{"compound": "orthorhombic LuIrGe", "space_group": "No. 62", "system": "crystal structure from r2SCAN, cell edges b, a, c in order of increasing length", "method": "LAK", "v_F (Fermi-surface average) [×10⁵ m/s]": 4.07}
{"compound": "dissociation of adsorbed CCCHCHCCHO into adsorbed CCCHCHCCO and H on Mo(111)", "method": "optB88-vdW//rev-vdW-DF2", "remark": "not checked against measurements", "reaction energy E_rxn, non-interacting separate adsorbates [eV]": -0.47}
{"compound": "added Al atom in a-Ta75Si25", "system": "largest interstitial voids as initial sites, relaxed, arithmetic mean over sites", "method": "r²SCAN", "remark": "a learned potential made the glass", "atoms-in-molecules (AIM) charge on Al at the saddle of the easiest diffusion jump [e]": 0.93, "V_B(Al) at the TS of the lowest-E_a hop [Å3]": 10.0, "magnetic moment of Al at the saddle point of the lowest-barrier hop [μB]": 0.0, "shortest interatomic distance to Al at the saddle point of the minimum-barrier jump [angstrom]": 2.43}
{"compound": "polar orthorhombic (Pca21) ZrO2 with Gd on 3.12% of the cation sites and Ta on 3.12% of the cation sites", "system": "stress-free, one quasi-random Zr30GdTaO64 cell, single domain, axis 1 the long one and 3 along the polarization as counted from fluorite", "method": "r²SCAN", "remark": "not checked against measurements", "e33 piezoelectric coefficient [C/m²]": -1.56, "e31 piezoelectric coefficient [C/m²]": -2.11, "e32 piezoelectric coefficient [C/m²]": -1.92, "e15 piezoelectric coefficient [C/m²]": -0.32, "e24 piezoelectric coefficient [C/m²]": 0.76}
{"compound": "gaseous ZrCl(OMe)3", "method": "PBE0-D3(BJ)", "molecular dipole moment [D]": 3.75, "highest occupied molecular orbital (HOMO) energy [eV]": -8.05, "theoretical E_gap (HOMO-LUMO) [eV]": 7.62, "ZPE [kJ/mol]": 329.5, "standard absolute molar entropy, 298 K [J/(mol K)]": 491, "ω of the strongest IR band (harmonic) [1/cm]": 1208}
{"compound": "rutile TiO2", "system": "(110) film at -2% biaxial strain, space group Imma, the ideal rutile cell's axes a ≤ b", "method": "LDA", "remark": "the same calculation in r2SCAN+rVV10 missed its lab check; r2SCAN+rVV10 missed a lab check of how strain shifts anatase's soft mode; undoped rutile TiO2 comes out much too soft", "soft TO mode frequency for E ∥ a [1/cm]": 109, "b-axis soft-mode frequency [1/cm]": 109, "c-axis soft-mode frequency [1/cm]": 107, "Δε_soft/ε_ion along a": 0.19, "soft-mode dielectric strength normalised to the sum over all polar phonons (E ∥ b)": 0.19, "relative contribution of the soft mode to the lattice dielectric constant along c": 0.41}
{"compound": "Ti2GaC MAX phase", "space_group": "No. 194", "system": "relaxed using the r2SCAN functional", "method": "HSE06 + Boltzmann transport with a constant mean free path", "remark": "the same calculation in r2SCAN missed its lab check; the mean Hall coefficient's sign depends on the scattering that is assumed; so anisotropic that a polycrystal's value can lie far from the mean", "ordinary Hall coefficient R_0 at 295 K in a weak field parallel to a (negative for electron-like carriers) [×10⁻¹⁰ m³/C]": 0.069, "ordinary Hall coefficient R_0 in the low-field limit (T = 295 K, H ∥ c, negative for electrons) [×10⁻¹⁰ m³/C]": 2.13, "direction-averaged ordinary low-field Hall coefficient R_H at 295 K (negative for electrons) [×10⁻¹⁰ m³/C]": 0.756}
{"compound": "clean Ru(0001) vs. amorphous HfO2 with 6.7 OH/nm²", "system": "initial uptake of bis(ethylcyclopentadienyl)ruthenium after the inhibitor 3-hexyne (100 Pa; a layer with a one-molecule gap in each cell wherever it stays), p_precursor = 10 Pa", "method": "transition-state theory on r2SCAN+rVV10 (no better than guessing on published processes)", "remark": "this method missed its lab check on sticking probabilities; first steps on ideal surfaces, not a film's selectivity; one patch of a glass that a learned potential made; the limits are for a further step that takes 1 s or no time; this approach missed its lab check on selectivity; uptake on Ru(0001) is rough", "lower estimate of log10 of the relative uptake rate, Ru(0001) vs. HfO2, at T = 150 °C": -4.3, "maximum log10 ratio of uptake rates, Ru(0001) over HfO2, at 150 °C (upper bound)": 11.0}
{"compound": "BPSG with an atomic ratio B:P:Si = 3:2:14 (modeled as Si28B6P4O75)", "system": "reaction P-O + H2O → P-OH + H-O of one molecule with one P-O bond, at one 1.58 Å bond picked for a low product, with the attacked P bonded to 4 O, and the leaving O to 1 P and 1 Si at an angle of 122° to the bond, with the molecule beside it, before it reacts", "method": "r2SCAN+rVV10", "remark": "the glass is a bond-switching model", "Bader charge on the attacked P atom [e]": 3.74, "partial charge (Bader) on the leaving O [e]": -1.59, "net Bader charge on the reacting molecule's O [e]": -1.26, "Bader effective charge of the H atom that undergoes transfer [e]": 0.64}
{"compound": "amorphous InGaZnO4 surface at a coverage of 6.9 OH per nm²", "system": "O atom (in C2H6GaO; bonded to H and Ga, and to Ga of the surface) of the adsorbed product of the step O-GaEt2* + H2O → O-GaEt(OH)* + C2H6 (earlier: GaEt3 binds at O-H and loses Et as C2H6), surface concentration Γ = 0.86 nm⁻²", "method": "HSE06 ΔSCF on r2SCAN+rVV10 geometries", "remark": "not checked against measurements; one small patch, and a learned potential made the glass; the surface is metastable, as it has a lower form; the product may have lower forms", "O 1s binding energy shift relative to O bonded to 2 H in gas-phase H2O [eV]": -2.20}
{"compound": "the aqueous cleavage of the Zr-O bond of Zr(OH)2F-OZr(OH)3 (a cluster model of ZrO2) by acid hydrolysis with H3O⁺", "system": "3 further explicit waters, etchant at 1 mol/L, hydrolysis", "method": "ωB97M-V/C-PCM//B3LYP-D4", "remark": "this method missed its lab check; the metal has fewer neighbors than in many solids, so may react far more easily than its film; the metal may hold too few waters; ωB97M-V's barriers on metals are below measured ones; forms with a further bridge, which can be much lower, were left out", "effective activation Gibbs energy at 25 °C (maximum rise above the lowest preceding minimum, reactants included) [kJ/mol]": 68.2, "log₁₀(k_TST/s⁻¹) per bond (25 °C, [etchant] = 1 M)": 0.9}
{"compound": "Ir(C2H4)2Cp adsorbed on Al/Ir-terminated IrAl(110)", "method": "optB88-vdW//rev-vdW-DF2", "remark": "the same calculation in rev-vdW-DF2 missed its lab check", "formation energy (against Ir(C2H4)2Cp(g)) [eV]": -0.72, "formation energy w.r.t. Ir(s) + CH4(g) + H2(g) [eV]": 10.03}
{"compound": "bare noncrystalline Al2O3", "system": "reaction MoOCl4 → MoOCl3* + Cl*, 1.11 nm² supercell, gas pressure 10 Pa", "method": "transition-state theory on HSE06-D3(BJ)//r2SCAN+rVV10", "remark": "r2SCAN+rVV10 missed its lab check on sticking probabilities; one patch of a glass that a learned potential made; the adsorbed molecule has a nearly broken bond", "Arrhenius activation energy for reaction from the adsorbed state (250 °C) [eV]": 1.16, "log10 of the rate constant from the adsorbed state in s⁻¹ at 250 °C": 1.7}
{"compound": "a free-standing (001) film of 6 cation layers cut from polar orthorhombic (Pca21) HfO2", "system": "polar axis c, 1×2 cell, with 2 × (OH⁻ added on the positive face and H⁺ added on the negative face), doped with 1 Si for Hf per 52 Å² cell, dopants in the middle layers", "method": "r2SCAN on r2SCAN+rVV10 geometries", "remark": "not checked against measurements; sensitive to the arrangement of H; its sign can depend on which middle layer the dopants took", "Δ[E_vac(+P face) − E_vac(−P face)] on doping [eV]": 1.03}
{"compound": "a parallel bilayer of MoS2 in AbA BcB stacking", "system": "at +4% biaxial strain, sites lettered from the bottom, anions in capitals", "method": "rev-vdW-DF2", "remark": "not checked against measurements", "E_VBM − E_vac (top side) [eV]": -5.532, "conduction band edge with respect to the vacuum level above the slab [eV]": -5.093}
{"compound": "an adlayer of atomic C on Al/Ni-terminated NiAl(110)", "system": "0.94 nm² cell", "method": "RPBE//rev-vdW-DF2", "remark": "not checked against measurements; the surface itself rearranges", "adlayer formation energy per adsorbate at 6.4/nm², with gaseous CH4 and H2 as reference states [eV]": 3.09, "adlayer formation energy per adsorbate at 8.5/nm², with gaseous CH4 and H2 as reference states [eV]": 3.17}
{"compound": "W(NtBu)2(NMe2)2 adsorbed on α-quartz SiO2(0001) with 9.7 geminal silanols per nm²", "system": "adsorbed as the whole molecule, 0.70 per square nanometre", "method": "HSE06-D3//r2SCAN+rVV10", "remark": "the same calculation in r2SCAN+rVV10 missed its lab check; at best metastable, as a reacted form is lower in r2SCAN+rVV10", "E_ad (negative values indicate attraction to the surface) [eV]": -0.86}
{"compound": "added In atom in a-SiO2", "system": "q = 0, ensemble mean over amorphous models, lowest-energy site in each", "method": "HSE06 on r2SCAN geometries", "remark": "not checked against measurements; a learned potential made the glass", "solution energy relative to a free In atom [eV]": 0.01}
{"compound": "third intermediate in the aqueous cleavage of the Si-Ge bond of Si(GeH3)2(OH)-GeH3 (a cluster model of SiGe) by water", "system": "3 further explicit waters, in pure water, associative path; at this point: with the bond broken and a new group on the center", "method": "ωB97M-V/SMD//B3LYP-D4", "IAO atomic charge at the Si centre [e]": 1.13, "net atomic charge of the leaving Ge from IAO population analysis [e]": -0.29}
{"compound": "orthorhombic WOF3", "space_group": "No. 19", "method": "rev-vdW-DF2", "remark": "not checked against measurements; open d shells are described poorly without a U", "enthalpy of formation at 298 K, harmonic phonons, from solid W with O2 gas at 1 bar and F2 gas at 1 bar [eV per atom]": -2.509}
{"compound": "gas-phase reaction MoO(OiPr)4 → Mo(O)H(OiPr)3 + Me2CO", "method": "ωB97M-V//PBE0-D3(BJ)", "remark": "not checked against measurements", "heat of reaction at 298 K (ΔH, negative if exothermic) [kJ/mol]": 124.3, "ΔG_r at 298 K and 1 bar [kJ/mol]": 62, "ΔG_r at 500 K and 1 bar [kJ/mol]": 18, "ΔG_r at 700 K and 1 bar [kJ/mol]": -24}
{"compound": "decomposition of adsorbed CH3C(C)C(CC)CHCHCC to adsorbed CCCHCHCCC and adsorbed CH3CC on the Ru(0001) surface", "method": "RPBE//rev-vdW-DF2", "remark": "not checked against measurements", "reaction energy E_rxn, non-interacting separate adsorbates [eV]": -0.14}
{"compound": "2H-aluminum nitride", "system": "zirconium atom occupying an aluminum lattice site (Zr_Al), neutral defect, S = 1/2, concentration 1 × 10²⁰ cm⁻³, directionally averaged", "method": "r2SCAN + T-matrix and Boltzmann transport", "remark": "this method missed its lab check; leaves out scattering by the defect's spin or reorientation; the change in the bonds probably reaches beyond the atoms calculated; the force constants are rough", "phononic thermal conductivity k_ph at 200 K [W/m-K]": 106, "phononic thermal conductivity k_ph at 400 K [W/m-K]": 77.1, "phononic thermal conductivity k_ph at 600 K [W/m-K]": 60.1}
{"compound": "interstitial Ga in borosilicate glass at 4 B : 15 Si", "system": "averaged over the lowest-energy site in each cell", "method": "r²SCAN", "remark": "not checked against measurements; the glass is a bond-switching model; inside a band", "charge-state transition level (+3/+1) referenced to the VBM [eV]": -0.10}
{"compound": "gaseous RuI4⁻", "system": "sextet, anion of: ruthenium tetraiodide", "method": "ωB97X-D3(BJ)", "remark": "a ground state's spin is unsure", "distance from the ruthenium centre to a ligand iodine atom [angstrom]": 2.612, "narrowest I–Ru–I angle [°]": 109, "maximum I–Ru–I valence angle [°]": 110}
{"compound": "a-InZnO (In:Zn = 1:3)", "system": "O atom (bonded to 4 Zn; 3.12 Å from the defect) at an O vacancy holding one H (charge -1; as H on metal; the missing O was bonded to 1 In and 3 Zn; nearest metals Zn at 1.5 Å, Zn at 1.8 Å, In at 2.0 Å, Zn at 2.5 Å and Zn at 3.1 Å)", "method": "r²SCAN", "remark": "not checked against measurements; a learned potential made the glass; it may ionize in a larger cell; metals trap two of the electrons, and in HSE06 such forms are almost never as stable as charge +1; without the cell's charged background, about 0.2 eV higher per unit of positive charge; with the core hole its sign may differ", "initial-state O 1s core-level binding energy shift relative to the O average in the defect-free film [eV]": 0.18, "initial-state ΔBE(O 1s) vs. the same atom without the defect [eV]": 0.04}
{"compound": "orthorhombic CaPtIn2", "space_group": "No. 63", "system": "r2SCAN cell and atomic positions, with b > c > a", "method": "LAK + Boltzmann transport with a constant mean free path", "remark": "the same calculation in r2SCAN missed its lab check", "apparent carrier concentration from the magnitude of the mean Hall coefficient at 295 K [×10²² cm⁻³]": 22.3, "μ_H/λ at 295 K (mean free path λ in nm) [cm²/Vs]": 0.181}
{"compound": "SiCl3CH3/Ir(111)", "method": "rev-vdW-DF2", "intra-adsorbate C–H bond length [angstrom]": 1.10, "intra-adsorbate C–Si bond length [angstrom]": 1.84, "largest Si-Cl bond length inside the adsorbate [angstrom]": 2.07}
{"compound": "decomposition of adsorbed Ni(CH2CHCH2)(CH2CHCH) to adsorbed Ni(CH2CHCH2) and adsorbed CH2CHCH on the Ni(111) surface", "method": "rev-vdW-DF2", "remark": "this method missed its lab check; the saddle has no imaginary mode on a rigid slab", "barrier height from the adsorbed reactant to the transition state [eV]": 0.48}
{"compound": "I_N in free-standing monolayer h-BN", "method": "HSE06", "remark": "a further charge may be stable", "q at E_F = E_VBM + E_g/2 [e]": 0.00, "most positive stable charge state [e]": 1, "q_min (stable charge states) [e]": -1}
{"compound": "cubic V3Al", "space_group": "No. 223", "method": "r2SCAN+rVV10//rev-vdW-DF2", "remark": "not checked against measurements; has imaginary modes", "temperature-dependent free energy of formation evaluated at 200 °C in the harmonic approximation [eV per atom]": -0.175, "temperature-dependent free energy of formation evaluated at 300 °C in the harmonic approximation [eV per atom]": -0.177, "temperature-dependent free energy of formation evaluated at 400 °C in the harmonic approximation [eV per atom]": -0.179}
{"compound": "the gas-phase dissociation MoCl3I → MoCl2I + Cl", "method": "r2SCAN-D4//ωB97X-D3(BJ)", "remark": "not checked against measurements", "bond strength (BDE, 0 K) [eV]": 3.70}